DFT results

Be$_4$As$_2$S (No. 137) | r2SCAN+rVV10 | E$_{form}$: -0.45 eV atom⁻¹
CoNi2Ge2 (Pmma) | DFT-r2SCAN | E$_{form}$: -0.18 eV atom⁻¹